According to the study of a defect in HSE06 (in r2SCAN+rVV10's lattice, along one configuration coordinate), a Sb-on-Te substitution (SbTe) in Be2TeSe in Pna21, #33 has a HSE06-calculated defect emission bandwidth (FWHM) at T = 300 K of 0.36 eV and a defect Huang-Rhys parameter calculated with HSE06 of 6.7.